am-InGaZnO$_{4}$, Zn atom (bonded to 4 O; 3.22 Å from the defect) at interstitial H (charge -1; as H on metal; nearest metals Zn at 1.6 Å, Zn at 1.8 Å, In at 2.7 Å, In at 2.7 Å and Zn at 3.2 Å) by r²SCAN (remark: not checked against measurements; a learned potential made the glass; usually not the lowest form at this charge; includes a lasting rearrangement of the glass; without the cell's charged background, about 0.2 eV higher per unit of positive charge; with the core hole its sign may differ) => Zn 1s BE shift (initial state only) vs. mean Zn BE of the defect-free film -0.15 eV, defect-induced initial-state shift in the Zn 1s binding energy of the same atom -0.27 eV